{"compound": "CaMnSe3", "space_group": "I4/m", "system": "+1.5% biaxial strain in the (110) plane", "method": "PBEsol", "remark": "not the ground state; doubtful: the cells may differ in a second way, such as a distortion that only some of them made, so their differences needn't come from the stated change", "net magnetization [μ_B/atom]": 0.06}
{"compound": "Ni3Co2Fe4Mn", "space_group": "P4mm, #99", "method": "PBE", "net magnetization [μ_B/atom]": 1.46}
{"compound": "Mn4Cr3CaO12", "space_group": "Im-3, #204", "method": "PBE+U", "net magnetization [μ_B/atom]": 1.20}
{"compound": "Fe7CoPdNi5", "space_group": "P4mm", "system": "-1.5% biaxial strain in the (001) plane", "method": "vdW-DF-C09", "net magnetization [μ_B/atom]": 1.59}
{"compound": "SnDyPBr", "space_group": "R3m, #160", "method": "r2SCAN+rVV10", "net magnetization [μ_B/atom]": 1.06}
{"compound": "Cr2Rb2O3F2", "space_group": "Cm, #8", "method": "PBE+U", "net magnetization [μ_B/atom]": 0.00}
{"compound": "Co4Zr4Ge7", "space_group": "I4/mmm", "method": "PBE", "net magnetization [μ_B/atom]": 0.00}
{"compound": "VZrHf2", "space_group": "Imm2, #44", "system": "(001)-plane biaxial strain: +1%, cell clamped out of plane", "method": "PBE", "net magnetization [μ_B/atom]": 0.47}
{"compound": "MnTiSr2O6", "space_group": "P4/mmm, #123", "system": "uniaxial [100] strain of +2%, laterally clamped", "method": "PBEsol", "remark": "not the ground state", "net magnetization [μ_B/atom]": 0.30}
{"compound": "Co3Ca2NaO6", "space_group": "Fmmm, #69", "method": "r2SCAN", "net magnetization [μ_B/atom]": 0.00}
{"compound": "V2ZrHfS8", "space_group": "P2/m, #10", "system": "moments aligned ferromagnetically", "method": "LDA (VWN)", "net magnetization [μ_B/atom]": 0.12}
{"compound": "Heusler Ni2MnSn", "space_group": "Fm-3m", "method": "PBE", "net magnetization [μ_B/atom]": 1.02, "observed": "saturation moment per atom = 1.05 μB (L2_1 Heusler)"}
{"compound": "Rh3EuGe2", "space_group": "Imma, #74", "method": "PBE+U", "net magnetization [μ_B/atom]": 1.16}
{"compound": "HfVO4", "space_group": "Pmn21", "method": "SCAN", "net magnetization [μ_B/atom]": 0.17}
{"compound": "MnPSe3", "space_group": "C2, #5", "method": "rev-vdW-DF2", "net magnetization [μ_B/atom]": 0.00}
{"compound": "VAlO3", "space_group": "R3c", "system": "spins alternating (0001) planes", "method": "HSEsol", "net magnetization [μ_B/atom]": 0.00}
{"compound": "NbMnSe4", "space_group": "P-6m2, #187", "method": "PBE", "net magnetization [μ_B/atom]": 0.46}
{"compound": "MnO2", "space_group": "P4_2nm, #102", "system": "biaxially strained by +1.5% in the (001) plane", "method": "r2SCAN", "net magnetization [μ_B/atom]": 0.00}
{"compound": "MnNBr", "space_group": "P-6m2, #187", "method": "LDA", "remark": "not the ground state", "net magnetization [μ_B/atom]": 1.25}
{"compound": "CrWN2", "space_group": "R-3m", "method": "LDA", "remark": "not the ground state", "net magnetization [μ_B/atom]": 0.63}
{"compound": "PbFCl-type NdOCl", "system": "+1.5% axial strain in the [100] direction", "method": "MS2", "net magnetization [μ_B/atom]": 1.00}
{"compound": "MoIrO4", "space_group": "Cmmm, #65", "system": "external pressure of 20 GPa", "method": "PBEsol+U", "remark": "not the ground state", "net magnetization [μ_B/atom]": 0.20}
{"compound": "CdNiPd2", "space_group": "Pmm2, #25", "system": "lattice fixed to that of Pd2NiZn", "method": "PBEsol", "net magnetization [μ_B/atom]": 0.09}
{"compound": "CoRh", "space_group": "P-6m2, #187", "system": "biaxially strained by +2% in the (0001) plane", "method": "PBE", "net magnetization [μ_B/atom]": 1.31}